Computed values

At the DFT-r2SCAN level, N replacing O, plus added H, near the interface of an amorphous HfO$_{2}$ layer on amorphous InGa$_{3}$Zn$_{2}$O$_{8}$ (0.6 Å into the amorphous InGa3Zn2O8 from interface 1) (remark: one site in one model; a metastable level in HSE06; the glass itself may hold the carrier; the passivant doesn't stay bonded at the defect; includes a wider rearrangement of the stack; the same calculation in HSE06 missed its lab check) shows a thermodynamic transition level ε(+3/+2) relative to the valence band maximum of amorphous InGa$_{3}$Zn$_{2}$O$_{8}$ of 1.68 eV.
According to DFT-r2SCAN, N replacing O, plus added H, near the interface of an amorphous Al$_{2}$O$_{3}$ layer on amorphous InGa$_{3}$Zn$_{2}$O$_{8}$ (6.3 Å into the amorphous InGa3Zn2O8 from interface 1) (remark: one site in one model; one charge is only metastable; the passivant doesn't stay bonded at the defect; includes a wider rearrangement of the stack; an unsure charge correction; the same calculation in HSE06 missed its lab check) has a thermodynamic transition level ε(+4/+3) relative to the valence band maximum of amorphous InGa$_{3}$Zn$_{2}$O$_{8}$ of 3.41 eV.